When Bi4O4TeSe (Cmmm) is calculated with PW91 (remark: doubtful: it includes the strain energy of another functional's geometry), the formation energy per atom is -0.92 eV atom⁻¹.
We ran PBE on Nb4ZnPbC2 (P-6m2) and found that its formation energy per atom is -0.37 eV atom⁻¹.
When In3GaN4 (Cm) is calculated with LDA (remark: doubtful: it includes the strain energy of another functional's geometry), the formation energy per atom is -0.45 eV atom⁻¹.
When tetragonal Ca₂PdHgO₄ (P4/mmm, tetragonal) is calculated with PBE (remark: doubtful: it includes the strain energy of another functional's geometry), the formation energy per atom is -1.42 eV atom⁻¹.
When orthorhombic RuCuCo (Imm2, orthorhombic) is calculated with PET-OMat-S (machine-learned potential), the formation energy per atom is 0.25 eV atom⁻¹.
When Cd2SeTe (P3m1) is calculated with r²SCAN, the formation energy per atom is -0.64 eV atom⁻¹.
When ZrNbWC3 (P3m1) is calculated with MACE-MPA-0 (machine-learned potential), the formation energy per atom is -0.46 eV atom⁻¹.
We ran r2SCAN+rVV10 on orthorhombic SnSiO₄ (C222₁, orthorhombic) (remark: doubtful: it includes the strain energy of another functional's geometry) and found that its formation energy per atom is -2.28 eV atom⁻¹.
We ran PBEsol on orthorhombic ZrTiSi₂ (Pmc2₁, orthorhombic) and found that its formation energy per atom is -0.91 eV atom⁻¹.
We ran PBEsol on rhombohedral ScInAl₂O₆ (R3, rhombohedral) and found that its formation energy per atom is -2.82 eV atom⁻¹.
When trigonal ReTiS₂Se₂ (P3m1, trigonal) is calculated with rev-vdW-DF2, the formation energy per atom is -0.72 eV atom⁻¹.
When monoclinic SnZrSSe₃ (Pm, monoclinic) is calculated with rev-vdW-DF2 (remark: doubtful: it includes the strain energy of another functional's geometry), the formation energy per atom is -0.85 eV atom⁻¹.
When cubic perovskite YAlO3 (Pm-3m) is calculated with PBEsol, the formation energy per atom is -3.34 eV atom⁻¹. Measurements on YAlO3 (perovskite, Pnma) find a formation enthalpy of -1813.4 kJ/mol (298 K).
When Sr2SnTiO6 (Pmm2) is calculated with r²SCAN (remark: doubtful: it includes the strain energy of another functional's geometry), the formation energy per atom is -2.98 eV atom⁻¹.
When orthorhombic HfWO₅ (Pmn2₁, orthorhombic) is calculated with WC, the formation energy per atom is -2.73 eV atom⁻¹.
When orthorhombic RuWCN (Pmn2₁, orthorhombic) is calculated with PBE (remark: doubtful: it includes the strain energy of another functional's geometry), the formation energy per atom is 0.12 eV atom⁻¹.
We ran optB88-vdW on monoclinic GeSSe (P2/m, monoclinic) and found that its formation energy per atom is -0.29 eV atom⁻¹.
When tetragonal YPt₂InSb (P4/nmm, tetragonal) is calculated with PBEsol, the formation energy per atom is -0.61 eV atom⁻¹.
We ran PBE+D3 on BiSbSeTe2 (P2/m) and found that its formation energy per atom is -0.27 eV atom⁻¹.
We ran PBEsol on hexagonal ScGaO₃ (P6₃/mmc, hexagonal) and found that its formation energy per atom is -2.80 eV atom⁻¹.
We ran PBE on hexagonal PdIrSi (P-62m, hexagonal) and found that its formation energy per atom is -0.53 eV atom⁻¹.
When rhombohedral Ba₂SbTaO₆ (R-3, rhombohedral) is calculated with PBE, the formation energy per atom is -2.52 eV atom⁻¹.
We ran LDA on Al4Ge (R-3m) and found that its formation energy per atom is 0.30 eV atom⁻¹.
We ran SevenNet-0 (machine-learned potential) on cubic PbZrO3 (Pm-3m) (started as Pmmm) and found that its formation energy per atom is -2.41 eV atom⁻¹.
When trigonal Sn₂SSe₃ (P-3m1, trigonal) (P-3m1 order with 25% unlike pairs) is calculated with PET-MAD-S 1.6+D3(BJ) (machine-learned potential), the formation energy per atom is -0.47 eV atom⁻¹.
When Ge2NF (Pmn21) is calculated with rev-vdW-DF2, the formation energy per atom is -0.71 eV atom⁻¹.
When monoclinic InGaAlP₃ (Cm, monoclinic) is calculated with PBE, the formation energy per atom is -0.40 eV atom⁻¹.
We ran LDA on tetragonal CaMoTe₂Cl (I-4m2, tetragonal) and found that its formation energy per atom is -0.63 eV atom⁻¹.
When trigonal Al₃PAsSb (P3m1, trigonal) is calculated with PBEsol (remark: doubtful: it includes the strain energy of another functional's geometry), the formation energy per atom is -0.32 eV atom⁻¹.
When hexagonal AuIn₃ (P6₃/mmc, hexagonal) is calculated with SevenNet-l3i5 (machine-learned potential) (remark: doubtful: it includes the strain energy of another functional's geometry), the formation energy per atom is -0.02 eV atom⁻¹.
We ran MACE-MPA-0 (machine-learned potential) on trigonal CaCdPd₅Zn₅ (P3m1, trigonal) and found that its formation energy per atom is -0.36 eV atom⁻¹.
When trigonal BaSrHgBi₂ (P3m1, trigonal) is calculated with LDA (remark: doubtful: it includes the strain energy of another functional's geometry), the formation energy per atom is -0.82 eV atom⁻¹.